DFT results

bare TiN(100) surface, reaction WOCl4 → WOCl3* + Cl* at a full inhibitor layer of butanethiol (bound by BuSH → C4H9S* + ½ H2; 5.6 per nm²), less one molecule per cell,, 1.78 nm² cell / rev-vdW-DF2//r2SCAN+rVV10 (remark: not checked against measurements; other bonds change too; the adsorbed precursor is ionized, so this holds only at about one per cell; the inhibitors move aside, over an unknown barrier; the reference layer relaxed to a lower form; the top may be a constrained point on the way into the layer) / reaction barrier from the adsorbed state: 1.17 eV
dimerized Ge(100)-(2×1) surface saturated with one H atom per dimer atom, reaction Ge-H* + PH2(tBu) → Ge-PH(tBu)* + H2 (PH2(tBu) = (tert-butyl)phosphine), 1.28 nm² cell / ωB97M-V//r2SCAN+rVV10 (remark: r2SCAN+rVV10 missed its lab check on barriers) / reaction barrier from the adsorbed state: 2.44 eV / apparent activation energy relative to the separated reactants: 1.99 eV
bare Ru(0001) surface, reaction [C5H14NSi]* + HfCp(NMe2)3 → NMe2* + [C5H14NSi]Hf(C5H5)(NMe2)2* (HfCp(NMe2)3 = (cyclopentadienyl)tris(dimethylamido)hafnium) at a full inhibitor layer of (dimethylamino)trimethylsilane (bound by SiMe3(NMe2) → SiC5H14N* + ½ H2; 1.9 per nm²), 1.57 nm² cell / optB88-vdW//r2SCAN+rVV10 (remark: not checked against measurements; from a constrained structure, not a true saddle) / reaction barrier from the adsorbed state: 3.18 eV
disordered RuO2 layer on Ru(0001), with 3.8 OH per nm² (a model of ruthenium's native oxide), reaction O-H* + Ru(acac)3 → O-Ru(acac)2* + Hacac (Ru(acac)3 = tris(acetylacetonato)ruthenium), 1.57 nm² cell / optB88-vdW//r2SCAN+rVV10 (remark: r2SCAN+rVV10 missed its lab check on barriers; its electronic state is in doubt; one patch of a glass that a learned potential made) / reaction barrier from the adsorbed state: 1.12 eV / apparent activation energy relative to the separated reactants: -0.67 eV